First-principles data

According to r2SCAN+U, Cs4Fe2O5 in C2/c has a calculated energy band gap of 2.97 eV.
According to r2SCAN meta-GGA, Mg3Ag3In2 in Pmmn has an unscreened intraband plasma energy of 5.13 eV, a minimum unscreened ħω_p over polarizations of 4.81 eV, a position of the lowest plasmon resonance of 10.64 eV, a LSPR quality factor −ε′/ε″ (λ = 633 nm) of 0.49, a solar absorptance αs (opaque) of 27 % and a fraction of daylight transmitted by a 10-nm-thick film of 11 %.
At the r2SCAN meta-GGA level, NaBiF6 (sodium hexafluorobismuthate) in R-3 shows a main component Vzz of the EFG tensor at Na of -0.35 ×10²¹ V/m², a (Vxx − Vyy)/Vzz at the Na site of 0.00, a magnitude of CQ(Na) of 0.892 MHz, a highest Na NQR frequency of 0.446 MHz, a main component Vzz of the EFG tensor at Bi of -2.82 ×10²¹ V/m² and a (Vxx − Vyy)/Vzz at the Bi site of 0.00.
At the r2SCAN meta-GGA level, TaPt6Cu5 in Cmmm shows an unscreened intraband plasma energy of 4.87 eV, a minimum unscreened ħω_p over polarizations of 4.59 eV, a LSPR quality factor −ε′/ε″ (λ = 633 nm) of 0.02, a solar absorptance αs (opaque) of 37 %, a fraction of daylight transmitted by a 10-nm-thick film of 17 % and a hyperbolic window width of 0.00 eV.
According to r2SCAN meta-GGA, SrCu5Zn7 in Imm2 has a copper 3d occupation number per atom of 9.8, a mean energy of the filled copper 3d states measured from the Fermi level of -3.29 eV, a zinc 3d occupation number per atom of 10 and a mean energy of the filled zinc 3d states measured from the Fermi level of -7.63 eV.
At the r2SCAN+rVV10 level, GeSiTe3 in P-31m shows a ħω_p of 2.73 eV, a √⟨v_F²⟩ of 4.05 ×10⁵ m/s, an electrical resistivity times electron MFP of 32.6 ×10⁻¹⁶ Ω m², a smallest principal plasma frequency of 2.28 eV, a maximum plasma frequency of 2.92 eV and a ρλ product along the best axis of 31.0 ×10⁻¹⁶ Ω m².
At the r2SCAN shifted to the HSE06 gap level, ScNiAs in F-43m shows a direct optical absorption coefficient α at λ = 589 nm of 28 per μm and a limiting efficiency of a 0.5-micrometre-thick solar cell based on the direct absorption spectrum of 9.3 %.
At the r2SCAN meta-GGA level, CaAg6Zn6 in Immm shows a 3d-projected local density of states at the Fermi level per eV per calcium atom of 0.45, a 4d-projected local density of states at the Fermi level per eV per silver atom of 0.038 and a 3d-projected local density of states at the Fermi level per eV per zinc atom of 0.006.
According to r2SCAN meta-GGA, LiYPtGe2 in I-4m2 has a real relative permittivity (n² − k²) at 633 nm of 3.3 and an imaginary part of the dielectric constant at a wavelength of 633 nm of 13.
According to r2SCAN meta-GGA, Ca2Pt3As in R-3m has a density of states at the Fermi level with spin-orbit coupling of 0.37 per eV per atom.
According to r2SCAN+U, Mg14ZnVO16 in P4/mmm has an elastic stiffness constant C11 of 315 GPa, an elastic stiffness constant C12 of 97.6 GPa, an elastic stiffness constant C13 of 96.5 GPa, an elastic stiffness constant C33 of 315 GPa, an elastic stiffness constant C44 of 144 GPa and an elastic stiffness constant C66 of 144 GPa.
According to r2SCAN with spin–orbit coupling, Y3VCo8 in R3m has a vanadium orbital moment m_orb for S ∥ c of -0.039 μ_B and a V orbital moment for magnetization along the a axis of -0.020 μ_B.
At the r2SCAN meta-GGA level, Mo2P3 in C2/m shows a C_abs/V of a small sphere in water (400–700 nm) of 9.9 μm²/μm³ and a C_abs/V of a small sphere in water (700–1350 nm) of 4.9 μm²/μm³.
According to r2SCAN+rVV10, Sr3SnAt2 in Immm has an effective mass of electrons of 0.26 m₀.
According to r2SCAN meta-GGA, Zr3NiPt2ZnIn2 in Amm2 has a ⟨ε2^inter⟩ (800–2500 nm) of 27.
According to r2SCAN+U, ZnNiP2O7 in P21/c has an elastic stiffness constant C11 of 254 GPa, an elastic stiffness constant C12 of 106 GPa, an elastic stiffness constant C13 of 82.9 GPa, an elastic stiffness constant C22 of 217 GPa, an elastic stiffness constant C23 of 79.9 GPa and an elastic stiffness constant C33 of 190 GPa.